We ran r²SCAN on cubic molybdenum antimonide(111) surface in No. 229 and found that its work function is 4.50 eV. We ran r²SCAN on cubic CaCu4In(211) surface in No. 216 and found that its surface energy is 1.30 J/m². When trigonal CaCdSeS in No. 156 is calculated with r2SCAN+rVV10, the shear modulus is 11 GPa and the Young's modulus is 31 GPa. When Ba4P in Fdd2 is calculated with r²SCAN, the shear modulus is 7 GPa and the Young's modulus is 17 GPa. We ran phonons at Γ and the response to a field (r2SCAN) on Mg2Ge2As3P in C2 (temperature: 600, bands: hse06, carriers: holes, doping: 19) and found that its static permittivity, as AMSET was given it is 11.7 and its polar phonon's effective energy is 40 meV. We ran r²SCAN on orthorhombic SmAuAs2 in No. 62 (remark: 4f moments left out) and found that its net magnetic moment is 0.00 μB per atom. When SmThN2 in R-3m is calculated with PBEsol, the formation energy is -1.66 eV per atom. We ran r2SCAN with independent particles and G0W0's gap, at long wavelengths on wurtzite ZnS in P63mc (gap: G0W0, wavelength: 589, thickness: 500) and found that its long-wave refractive index by independent particles is 2.24 and its long-wave birefringence by independent particles is 0.015. Experimentally, ZnS (phase not stated) has a refractive index of 2.3 (at 1000 nm). Experimentally, ZnS (wurtzite, P63mc) has a size of the birefringence of 0.004 (single crystal, at 1400 nm). We ran r2SCAN+rVV10 on tetragonal Tb5GeTe4 in No. 87 and found that its density is 8.03 g/cm³, its energy above competing phases is 14 meV/atom and its states at Fermi level is 0.44 per eV per atom. We ran HSE06 on orthorhombic holmium aluminate in No. 62 (remark: 4f levels left out) and found that its calculated least direct gap is 7.66 eV. We ran r2SCAN+D4 on tetragonal CdClF in No. 129 and found that its calculated least direct gap is 3.26 eV. When monoclinic Sc2Ti2O7(111) surface in No. 12 is calculated with r2SCAN+U+rVV10, the surface energy is 1.18 J/m². We ran r²SCAN on the (111) surface of InNbO3 in Fd-3m and found that its surface energy is 0.78 J/m². When orthorhombic cadmium germanium nitride in No. 33 is calculated with r²SCAN, the net magnetic moment is 0.00 μB per atom. When hexagonal LaMg4Cu in No. 189 is calculated with r²SCAN, the volume is 23.3 Å³ per atom. We ran r²SCAN on trigonal Sr3Al3Ge2SbO14 in No. 150 and found that its electronic permittivity is 3.06, its lowest optical vibration at Γ is 62 cm⁻¹ and its highest vibration at Γ, with the longitudinal shift is 886 cm⁻¹.